{"compound": "amorphous Nb2O5", "system": "reaction Nb-O + H2O → Nb-OH + H-O of one molecule with one Nb-O bond, at one 2.05 Å bond picked as typical, with the attacked Nb bonded to 7 O, and the leaving O to 2 Nb at an angle of 110° to the bond, at the transition state", "method": "r2SCAN+rVV10", "remark": "a learned potential made the glass; other bonds change too; the attacked bond doesn't fully break", "net atomic charge on the attacked Nb (Bader) [e]": 2.84, "Bader charge of the leaving oxygen [e]": -1.16, "Bader charge of the oxygen from the molecule [e]": -1.24, "partial charge (Bader) on the transferred H [e]": 0.62}